Simulation summary

formula, space group, theory, K_0 [GPa]
monoclinic CsHSe3, No. 4, HSE06, 6
In3Al2P4Sb, R3m, PET-MAD-S 1.6 (machine-learned potential), 64
Ga2Al2TeSe5, Cm, rVV10, 36
MoZnAl2, I-4m2, PBEsol, 150